DFT results

## β-gallium(III) oxide (C2/m, no. 12), Mo replacing Ga (Mo_Ga), 6-fold O-coordinated Ga site, mean distance 2.00 Å, total magnetic moment 1 μB for q = +2 and 2 μB for q = +1
DD-r2SCAN results
remark: the carrier changes its orbital on the way; from an extrapolated curve; such barriers missed their lab check, and real ones can be far lower
classical capture barrier from the configuration-coordinate curves (electron capture at charge +2): 0.89 eV

## aluminum nitride (AlN), Sc replacing Al paired with the H interstitial (Sc_Al–H_i), total magnetic moment 0 μB for q = +1 and 1 μB for q = 0, metastable configuration at q = +1
DFT-HSE06 results
remark: one charge is never the lowest (negative U); the carrier moves to other atoms on the way, and a lower barrier may exist; one vibration describes it poorly; such barriers missed their lab check, and real ones can be far lower
classical capture barrier from the configuration-coordinate curves (electron capture at charge +1): 0.10 eV